Calculated properties

Task: estimate the PBEsol + Boltzmann transport with a constant mean free path result for marcasite-type CoAs$_{2}$ (relaxed using the r2SCAN functional, c the shortest axis and b the longest) (remark: not checked against measurements).
Answer: orbital contribution to the transverse MR ratio (3-axis avg., B·λ = 100 T·nm) 0.34 %, orbital contribution to the transverse MR ratio (3-axis avg., B·λ = 1000 T·nm) 15 %, relative resistivity change from orbital motion in a longitudinal magnetic field, averaged over three axes at Bℓ = 100 T nm 0.22 % and relative resistivity change from orbital motion in a longitudinal magnetic field, averaged over three axes at Bℓ = 1000 T nm 12 %

Q: What does HSE06 give for copper replacing germanium ($\mathrm{Cu_{Ge}}$) in rutile GeO$_{2}$ (space group P4$_{2}$/mnm) (charge -1, spin 1, about D2h symmetry, nucleus: Cu with 6 O at 1.94 to 1.96 Å, part of the defect and with the most spin) (remark: transition-metal guests' couplings missed their lab check; much of the isotropic part may be the PAW potential's error; the orbital term is left out, and may be large)?
A: The copper-63 hyperfine interaction along the principal axis of weakest coupling is -257 MHz, the intermediate-magnitude principal value of the ⁶³Cu hyperfine tensor is -261 MHz, the largest-magnitude principal value of the ⁶³Cu hyperfine tensor is -304 MHz and the core-electron part A$_{1c}$ of the ⁶³Cu contact hyperfine coupling is -173 MHz.

Q: What does RPBE on r2SCAN geometries give for vacancy-mediated migration of hafnium in Si2 Ti1 (space group Fddd) (replacing titanium, with a titanium-site vacancy as its partner, axes labelled in order of increasing length a, b, c) (remark: not checked against measurements; an upper bound; activation energies built on it missed their lab check)?
A: The diffusion barrier along [011] is 3.71 eV, the upper bound on the migration barrier for three-dimensional diffusion is 4.16 eV and the peak energy of the highest impurity–vacancy exchange step, measured from the most strongly bound impurity–vacancy pair is 3.60 eV.

Q: What does rev-vdW-DF2 give for SiCHCH$_{2}$* → CH$_{2}$CH* + Si* on the Al-terminated θ-CuAl$_{2}$(001) surface (remark: the surface itself rearranges)?
A: The carbon-silicon distance in the activated complex (bond being broken) is 2.37 Å, the ν$_{imag}$ of the transition state (magnitude, slab frozen) is 204 cm-1, the transition-state net Bader charge of the adsorbate is -2.30 e and the zero-point energy correction to the forward activation energy is -0.05 eV.

Q: What does rev-vdW-DF2 give for the bond scission of adsorbed CH$_{3}$CH(CH$_{3}$)OH that gives CH$_{3}$CH(CH$_{2}$)OH* and H* on rhodium (111) (remark: this method missed its lab check)?
A: The activation energy (E$_{a}$) relative to the adsorbed reactant state is 0.68 eV and the apparent activation barrier, referenced to the gas-phase reactant is -0.15 eV.

Task: estimate the r2SCAN+rVV10 on rescaled PBEsol geometries result for the (221) surface of NiSi2 (fluorite structure, unreconstructed, terrace ending in a whole Si-Ni-Si layer, vicinal to (111), lowest-energy edge termination in PBEsol at midway chemical potentials, whose least coordinated atom is Ni with 6 neighbours, stoichiometric) (remark: not checked against measurements).
Answer: γ$_{surf}$ 1.44 J m-2

Q: What does r2SCAN+rVV10 give for the reaction Sn* + 4 F* + NH3(g) → Sn vacancy + SnF4(NH3)(g) at a top Sn atom (originally bonded to 6 F) on (001) facet of SnF$_{4}$ (surface unit cell of 1.65 nm²) (remark: not checked against measurements)?
A: The ΔE$_{rxn}$ per atom removed (overall reaction) is 3.19 eV.

Q: What does ωB97M-V//ωB97X-D3(BJ) give for the dissociative attachment process e + AlCl2(OH2) → Cl⁻ + AlCl(OH2) in the gas phase (remark: not checked against measurements)?
A: The 0 K thermochemical threshold energy is -0.26 eV.

Task: estimate the LDA result for GaN in the NaCl (B1) structure containing 41.7% erbium on the metal sites (no applied stress, one SQS realization with cell contents Ga$_{28}$Er$_{20}$N$_{48}$) (remark: the same calculation in HSE06 missed its lab check; 4f levels left out).
Answer: theoretical electronic band gap (counting any defect levels) 1.55 eV

Q: What does PBEsol ΔSCF on r2SCAN+rVV10 geometries give for an O atom (bonded to H and C, and to Ir of the surface; donating an H bond to O) of intact adsorbed EtOH on O-covered Ir(111) (0.25 ML, fcc sites, 2×2) (coverage 0.98 × 10¹⁴ cm⁻²)?
A: The O 1s core-level binding energy (CLBE, Fermi-level reference, aligned to one measured peak) is 532.74 eV.

Q: What does CCSD(T)//ωB97X-D3(BJ) give for the gas-phase dissociation InH2(SMe) → InH2 + SMe (remark: not checked against measurements)?
A: The 0 K bond dissociation energy is 3.13 eV.

Task: estimate the r2SCAN+rVV10 result for a substrate-free HfO$_{2}$ film 8 cation layers thick, cut parallel to the (110) plane of the monoclinic P21/c crystal (HCl uptake: 1 per 38 Å² per face) (remark: not checked against measurements; sensitive to the arrangement of H; the k-mesh can miss a band edge).
Answer: electron affinity from the bulk CBM, averaged over both surfaces 3.63 eV